## a-SiO2 (4.1 OH/nm²), band of the Si-O stretch of OH bonded to Si (mixed with the motion of the slab's own bonds; one mode per cell) at the reacting site after the step O-H* + (O)2Hf(C5H5)(NMe2)* → (O)3Hf(C5H5)* + HNMe2 (earlier: HfCp(NMe2)3 binds at O-H and loses NMe2 as HNMe2, then the grafted group loses NMe2 as HNMe2 to another O-H), 1.5 nm² surface cell
GGA-PBEsol results
remark: not checked against measurements; one small patch, and a learned potential made the glass; the product may have lower forms; rough, from few k-points
per-cell infrared absorption intensity summed over x and y in the surface plane: 150 km/mol